| formula | symmetry | theory | static ε<sub>r</sub> |
|---|---|---|---|
| Ga<sub>2</sub>PoTe<sub>4</sub> | No. 87 | r2SCAN meta-GGA | 17.9 |